Calculated properties

[DFT-PBEsol] NiPtFe2 (Cmmm): magnetization M = 1.65 μB/atom
[PBE+U] Ga8CoGd2 (P4/mmm): magnetization M = 0.00 μB/atom
[DFT-PBEsol] beta-iron monoboride (Pnma), -1.5% biaxial strain in the (001) plane: magnetization M = 0.57 μB/atom [observed: unstrained FeB (FeB type, Pnma): saturation moment per atom 0.56 μB (bulk magnetic measurements)]
[DFT-PBE] NbVO4 (P-4m2): magnetization M = 0.33 μB/atom